Simulation summary

Compound, System, Theory, Remark, ΔE_diss(0 K) [eV]
gas-phase Ni(OAc)2 fragmentation yielding Ni(OAc) and OAc, -, B2GP-PLYP-D3(BJ)//ωB97X-D3(BJ), not checked against measurements; a ground state's spin is unsure, 3.75
gas-phase dissociation AsH(NMe2) → As(NMe2) + H, -, ωB97M-V//ωB97X-D3(BJ), not checked against measurements; a ground state's spin is unsure, 2.93
gas-phase dissociation Ir(hfac)(C2H4) → Ir(hfac) + C2H4, hfac: hexafluoroacetylacetonato, ωB97M-V//ωB97X-D3(BJ), not checked against measurements, 2.46
gas-phase dissociation MoCpCl(CO) → MoCp(CO) + Cl, -, PBE0-D3(BJ)//ωB97X-D3(BJ), not checked against measurements; a ground state's spin is unsure, 4.49
the gas-phase dissociation GaI → Ga + I, -, r²SCAN-D4//ωB97X-D3(BJ), not checked against measurements, 3.51
the gas-phase dissociation YCl2(NEtMe) → YCl(NEtMe) + Cl, -, r²SCAN-D4//ωB97X-D3(BJ), not checked against measurements, 5.35
the gas-phase dissociation Si(vinyl)F2 → SiF2 + C2H3, -, r²SCAN-D4//ωB97X-D3(BJ), not checked against measurements, 2.24
the gas-phase dissociation MoO2Cl(OH) → MoO2Cl + OH, -, CCSD(T)//ωB97X-D3(BJ), not checked against measurements; some of this molecule's thresholds have a large triples correction, 4.59